| Formula | Space group | System | Functional | Result |
|---|---|---|---|---|
| tetragonal MgTaAu2 | P4/mmm | - | LAK | density of states N(E) averaged over approximately EF ± 0.2 eV 0.563 states/eV per atom; avg. Fermi velocity vF 6.672 10⁵ m/s |
| tetragonal Cu2ZnPbSe4 | I-42m | - | vdW-DF3-opt1 | density of states N(E) averaged over approximately EF ± 0.2 eV 0.314 states/eV per atom |
| C40 vanadium disilicide | P6222 | - | MS0 | density of states N(E) averaged over approximately EF ± 0.2 eV 0.526 states/eV per atom |
| tetragonal ordered CdS0.75Se0.25 | I4/mmm | uniaxial strain ε = -1% along [100] | DFT (PBEsol) | density of states N(E) averaged over approximately EF ± 0.2 eV 0.148 states/eV per atom; total energy per atom referenced to zero strain 0.726 meV atom⁻¹; uniaxial normal stress (compression negative) -1.155 GPa |
| monoclinic Ru2O5 | C2/m | - | DFT (r2SCAN) | density of states N(E) averaged over approximately EF ± 0.2 eV 0.353 states/eV per atom; arithmetic mean of the Voigt and Reuss shear moduli 53.97 GPa; E_VRH 142.7 GPa; ν_VRH 0.322; polycrystalline longitudinal elastic wave velocity vl 6.215 km s⁻¹; aggregate shear-wave velocity VS 3.185 km s⁻¹ |
| orthorhombic Cr2InB2 | Cmmm | uniaxial strain ε = +3% along [010] | r²SCAN+rVV10 | density of states N(E) averaged over approximately EF ± 0.2 eV 0.704 states/eV per atom |
| tetragonal Pt3Cu | P4/mmm | at the lattice parameters of Au3Cu | DFT (r2SCAN) | density of states N(E) averaged over approximately EF ± 0.2 eV 1.597 states/eV per atom; avg. Fermi velocity vF 2.827 10⁵ m/s; intraband plasma frequency ωp (isotropic average) 6.107 eV; basal-plane Drude plasma energy ħω_p 6.333 eV; Drude plasma energy ħω_p along the c axis 5.628 eV; product of resistivity and electron mean free path, averaged over directions 6.081 10⁻¹⁶ Ω m² |
| tetragonal ZnScSe2 | P4/mmm | at the lattice parameters of MgScSe2 | MS1 | density of states N(E) averaged over approximately EF ± 0.2 eV 0.410 states/eV per atom; avg. Fermi velocity vF 6.471 10⁵ m/s |
| tetragonal W2NiSi | P4/mmm | - | hybrid DFT (HSE06) | density of states N(E) averaged over approximately EF ± 0.2 eV 0.403 states/eV per atom; avg. Fermi velocity vF 6.051 10⁵ m/s |
| cubic Ta3Au | Pm-3n | at the lattice parameters of Hf3Au | DFT (PBEsol) | density of states N(E) averaged over approximately EF ± 0.2 eV 1.541 states/eV per atom |
| cubic HfTaNbAu | F-43m | - | WC | density of states N(E) averaged over approximately EF ± 0.2 eV 0.870 states/eV per atom; avg. Fermi velocity vF 3.288 10⁵ m/s |
| orthorhombic Ti4Co3Cu | Pmmm | sheared by +4.5% between the [100] and [010] axes | vdW-DF2 | density of states N(E) averaged over approximately EF ± 0.2 eV 1.008 states/eV per atom; spin polarization near EF 33.84 %; largest atomic spin magnetic moment 0.818 Bohr magnetons |